Simulation summary

Task: estimate the r2SCAN ΔSCF on r2SCAN+rVV10 geometries result for a Si atom (bonded to 2 H and 2 N, and to O of the surface) of intact adsorbed SiH2(NMe2)2 on hydroxylated m-HfO2(-111) with terminal and bridging OH coverages of 2.3 and 2.3 nm⁻² (coverage 0.76 per nm²) (remark: not checked against measurements; a bond of the surface opens).
Answer: core-level Si 2p3/2 binding-energy shift (relative to Si bonded to 2 H and 2 N in gaseous SiH2(NMe2)2) -0.18 eV, initial-state part of the Si 2p3/2 shift (relative to Si bonded to 2 H and 2 N in gaseous SiH2(NMe2)2) 1.34 eV and final-state (screening) part of the Si 2p3/2 shift (relative to Si bonded to 2 H and 2 N in gaseous SiH2(NMe2)2) -1.52 eV

Task: estimate the PBEsol ΔSCF on r2SCAN+rVV10 geometries result for a Si atom (in C3H9Si; bonded to 3 C, and to O of the surface) of reacted SiMe3Cl (split into C3H9Si (on O) and Cl (on Ga)) on (010) β-Ga2O3 hydroxylated to 5.8 bridging and 5.8 terminal OH/nm² (coverage 0.73 per nm²) (remark: not checked against measurements; other products may be lower).
Answer: core-level Si 2p3/2 binding-energy shift (relative to Si bonded to 3 C and Cl in gaseous SiMe3Cl) -0.63 eV

Q: What does RPBE ΔSCF on r2SCAN+rVV10 geometries give for a Si atom (bonded to 2 H and 2 N, and to 4 Mo of the surface) of intact adsorbed SiH2(NEt2)2 on bare Mo(110) (coverage 0.65 per nm²) (remark: not checked against measurements; at best metastable, as a reacted form is lower)?
A: The core-level Si 2p3/2 binding-energy shift (relative to Si bonded to 2 H and 2 N in gaseous SiH2(NEt2)2, after adding the adsorbate-free surface's work function) is -0.89 eV.

Q: What does HSE06 ΔSCF on r2SCAN+rVV10 geometries give for a Si atom (bonded to H and 3 C) of intact adsorbed SiHMe3 on clean β-Si3N4(0001) slab (coverage 0.67 per nm²) (remark: not checked against measurements; the surface is metastable, as it has a lower form; at best metastable, as a reacted form is lower)?
A: The core-level Si 2p3/2 binding-energy shift (relative to Si bonded to H and 3 C in gaseous SiHMe3) is 0.97 eV.